Compound, Space group, System, Functional, Remark, Electron work function [eV]
Mg2RhAu, "Fm-3m, #225", "(1 1 0) slab, 6.7 Å film", DFT-r2SCAN, -, 4.25
Pt3Ag2, I4/mmm, "(110) surface, 7.8 Å film", TASK, -, 4.61
PdNiP, -, "(100)-oriented slab, about 14 Å thick (on the ordered crystal's own axes), with Mn for the outermost Ni", DFT-HSE06, -, 4.52
IrPd2Zn5, "I4/mmm, #139", "(1 0 0) slab, 5.8 Å film", BLYP, -, 3.97
Ta10Nb, C2/m, "(001) surface, 14.2 Å film", HSE12s, -, 3.72
MgScPtAu, "F-43m, #216", "(1 1 0) slab, 9.2 Å film", DFT-HSE06, -, 3.90
SrRh2Sn2, "I4/mmm, #139", "(1 0 0) slab, 6.6 Å film", HISS, -, 3.78
SrZn2AlSi, "I4mm, #107", "(1 0 0) slab, 6.4 Å film", DFT-PBEsol, -, 3.73
MnP-type RhSb, -, "(0 0 1) slab, 9.5 Å film", HSEsol, doubtful, 4.85
WCo2Al, "P4/mmm, #123", "(1 1 0) slab, 5.7 Å film", r2SCAN+rVV10, -, 4.84
TiVMoCo, F-43m, "(110) surface, 10.5 Å film", DFT-PBEsol, -, 4.63
Ba3CuIn, "C2/m, #12", "(0 1 0) slab, 8.6 Å film", vdW-DF-cx, -, 0.48
Pd3Au, "I4/mmm, #139", "(1 0 0) slab, 5.9 Å film", DFT-PBEsol, -, 5.29
ZrNiGe, Pnma, "(001) surface, 7.3 Å film", DFT-PBEsol, -, 3.61
Ag9Cu, "P4/m, #83", "(1 1 0) slab, 9.0 Å film", DFT-HSE06, "doubtful: the cell, or its vacuum, may be too small for this result", 4.11
Ca2Ni, "Cmcm, #63", "(0 0 1) slab, 7.9 Å film", DFT-PBEsol, -, 2.66
Ag2AsS3, "Imm2, #44", "(0 1 0) slab, 5.7 Å film", DFT-HSE06, -, 5.53
Y3Pd2, "P4/mbm, #127", "(1 0 0) slab, 15.4 Å film", MS-PBEl, -, 3.21
ZrIr4Sn6, "I-42m, #121", "(0 0 1) slab, 4.8 Å film", DFT-r2SCAN, -, 4.67
Y4Ir2Pd, "R-3m, #166", "(10-11) slab, 12.3 Å film", DFT-r2SCAN, -, 2.84
NbRu4CuAl4, "Amm2, #38", "(0 1 0) slab, 6.3 Å film", DFT-PBEsol, -, 4.78
YSc2Cu, -, "(110)-oriented slab, about 8 Å thick (on the ordered crystal's own axes), with Li for the outermost Sc", HISS, -, 2.97
LaRhSn2, Cmcm, "(100) surface, 6.8 Å film", HSE12s, -, 3.70
NiSi2, -, "(311)-oriented slab, about 15 Å thick, with Sn for the outermost Si", DFT-PBEsol, -, 4.38